Simulation summary

amorphous Si₀.₅₅B₀.₄₅O₁.₂₉₁N₀.₃₂₃ was studied in r2SCAN+rVV10 (remark: a learned potential made the glass), where its mass per unit volume equals 2.063 g/cm³, its Young's modulus equals 56.2 GPa, its average cation CN equals 3.50, its bond length averaged over all bonds equals 1.551 Å and its per-atom formation energy equals -2.36 eV atom⁻¹. Within r2SCAN+rVV10, amorphous 75.4Ta₂O₅·24.6SiO₂ (remark: a learned potential made the glass) is found to have a mass per unit volume of 6.835 g/cm³, a Young's modulus of 90.8 GPa, an average cation CN of 5.39, a bond length averaged over all bonds of 1.921 Å and a per-atom formation energy of -3.01 eV atom⁻¹. Within r2SCAN+rVV10, amorphous (In₂O₃)₀.₅₉(ZnO)₀.₂₉₁(Ga₂O₃)₀.₁₂ (remark: a learned potential made the glass) is found to have a mass per unit volume of 6.475 g/cm³, a Young's modulus of 109 GPa, an average cation CN of 5.22, a bond length averaged over all bonds of 2.105 Å and a per-atom formation energy of -1.77 eV atom⁻¹. Within r2SCAN+rVV10, amorphous 73.4SiO₂·15.2K₂O·11.4B₂O₃ (remark: a learned potential made the glass) is found to have a mass per unit volume of 2.180 g/cm³, a Young's modulus of 39.9 GPa, an average cation CN of 4.48, a bond length averaged over all bonds of 2.050 Å and a per-atom formation energy of -2.80 eV atom⁻¹. Within r2SCAN+rVV10, amorphous 72.6SiO₂·19.1Al₂O₃·8.3Y₂O₃ (remark: a learned potential made the glass) is found to have a mass per unit volume of 2.811 g/cm³, a Young's modulus of 79.3 GPa, an average cation CN of 4.35, a bond length averaged over all bonds of 1.799 Å and a per-atom formation energy of -3.13 eV atom⁻¹. Within a learned potential, amorphous La₀.₄₁Si₀.₃₅Al₀.₂₄O₁.₂₁₈N₀.₃₀₅ is found to have a density (d) of 4.496 g/cm³, an atomic density (N) of 70.40 atoms/nm³ and an average cation coordination of 5.32. Within r²SCAN, Co₇₅P₂₅ glass (remark: a learned potential made the glass) is found to have a mass per unit volume of 7.927 g/cm³, a mean coordination number of 11.8, a bond length averaged over all bonds of 2.464 Å and a per-atom formation energy of -0.163 eV atom⁻¹. Within r²SCAN, amorphous Ni50B38Ta12 (remark: a learned potential made the glass) is found to have a mass per unit volume of 9.541 g/cm³, a mean coordination number of 11.3, a bond length averaged over all bonds of 2.361 Å and a per-atom formation energy of -0.220 eV atom⁻¹. Within r2SCAN+rVV10, amorphous 45.5Ta₂O₅·36.4Bi₂O₃·18.2TiO₂ (remark: a learned potential made the glass) is found to have a mass per unit volume of 8.035 g/cm³, a Young's modulus of 77.7 GPa, an average cation CN of 5.80, a bond length averaged over all bonds of 2.125 Å and a per-atom formation energy of -2.52 eV atom⁻¹. amorphous Si₆Te₄₄Se₅₀ was studied in r2SCAN+rVV10 (remark: a learned potential made the glass), where its mass per unit volume equals 4.884 g/cm³, its Young's modulus equals 15.5 GPa, its mean coordination number equals 2.27, its bond length averaged over all bonds equals 2.559 Å and its per-atom formation energy equals 0.0192 eV atom⁻¹. Fe₇₄Co₅P₂₁ glass was studied in r²SCAN (remark: a learned potential made the glass), where its mass per unit volume equals 7.177 g/cm³, its mean coordination number equals 12.4, its bond length averaged over all bonds equals 2.563 Å and its per-atom formation energy equals -0.123 eV atom⁻¹. Within r²SCAN, amorphous Co45Fe39P16 (remark: a learned potential made the glass) is found to have a mass per unit volume of 7.753 g/cm³, a mean coordination number of 12.2, a bond length averaged over all bonds of 2.528 Å and a per-atom formation energy of -0.0844 eV atom⁻¹.